formula & case & theory & remark & result \\
\hline
amorphous Si:H at 10 at.% H concentration (cell composition H₁₂Si₁₀₈) & one HF molecule, limiting constriction of one cell, ring size 10 (all Si), centered 2.08 Å from the closest atom of the pristine network, d_min(H–Si) = 2.29 Å & r²SCAN+rVV10 & not checked against measurements; a learned potential made the glass; for the intact gas, which may also react with the glass & permeation barrier (highest point on the lowest-barrier path through the glass, relative to the free gas) 3.30 eV; overall diffusion barrier along the optimal minimum-energy path (MEP) through the glass, referenced to the lowest-energy site 3.67 eV; ΔZPE (permeation barrier) 0.05 eV \\
splitting of a free NiOF molecule into neutral NiF and O fragments & - & PBE0-D3(BJ)//ωB97X-D3(BJ) & not checked against measurements & D_0 3.98 eV \\
amorphous InGaZnO4 (cooled at 3 K/ps) & O atom (bonded to 1 In and 2 Ga; 2.65 Å from the defect) at an O vacancy holding two H (charge +2; as one H on metal and a hydroxyl; the missing O was bonded to 2 In and 1 Zn; nearest metals In at 2.1 Å, Zn at 2.1 Å, In at 2.2 Å, Ga at 2.9 Å and Zn at 3.4 Å) & HSE06 on r²SCAN geometries & such values missed their lab check; a learned potential made the glass & ¹⁷O quadrupolar coupling constant C_Q 4.67 MHz \\
fluorinated monoclinic ZrO2(001), with 7.5 bridging F per nm² & - & r²SCAN+rVV10 & a thin slab's edges, which may be those of its other face & valence-band maximum (VBM) referenced to the vacuum level -8.13 eV; CBM energy relative to vacuum -3.70 eV \\
gas-phase reaction Se(SiMe3)Cl → SeCl + SiMe3 & - & a collision-limit estimate on PBE0-D3(BJ) & not checked against measurements & log10 of an upper bound on the high-pressure rate constant in s⁻¹ at 200 °C -17.2; log10 of an upper bound on the high-pressure rate constant in s⁻¹ at 300 °C -11.0; log10 of an upper bound on the high-pressure rate constant in s⁻¹ at 400 °C -6.7 \\
TiN(100) (clean surface) & reaction MoO2Cl2 → MoO2Cl* + Cl* at a full inhibitor layer of trimethoxy(phenyl)silane (bound by SiPh(OMe)3 → SiC8H11O2* + CH3O*; 1.1 per nm²), less one molecule per cell,, at a gas pressure of 10 Pa, in a 1.78 nm² simulation cell & transition-state theory on rev-vdW-DF2//r²SCAN+rVV10 & not checked against measurements; the product can fall back, so it assumes a further step that takes 1 s; with estimated vibrations & base-10 logarithm of the per-site net rate in s⁻¹ at 250 °C, assuming no competing reactions -2.6; base-10 logarithm of the per-site net rate in s⁻¹ at 400 °C, assuming no competing reactions -1.8; base-10 logarithm of the per-site net rate in s⁻¹ at 550 °C, assuming no competing reactions -1.3 \\
a-InZnO (In:Zn = 1:3) & O atom (bonded to 1 In and 3 Zn; 3.09 Å from the defect) at interstitial H (charge -1; as H on metal; nearest metals Zn at 1.7 Å, Zn at 1.7 Å, Zn at 2.6 Å, Zn at 2.6 Å and Zn at 2.7 Å) & HSE06 on r²SCAN geometries & such values missed their lab check; a learned potential made the glass; usually not the lowest form at this charge & ¹⁷O quadrupolar coupling constant C_Q -1.89 MHz \\
reaction Cu(hfac)(cod)* → Cu(CF3C(O)CC(CF3)O)(cod)* + H* on Cu(111) & cod: 1,5-cyclooctadiene, hfac: hexafluoroacetylacetonate & harmonic transition-state theory on rev-vdW-DF2 & this method missed its lab check on barriers; only an estimate, as no saddle converged & lg(k_fwd/s⁻¹) at 200 °C 2.7; lg(k_fwd/s⁻¹) at 300 °C 4.5; lg(k_fwd/s⁻¹) at 400 °C 5.8; log₁₀(k_−1/s⁻¹), reverse step, per site with θ = 1 for each reacting adsorbate, T = 300 °C 6.4; log10 of the reaction probability per incident gas molecule at 300 °C -4.8 \\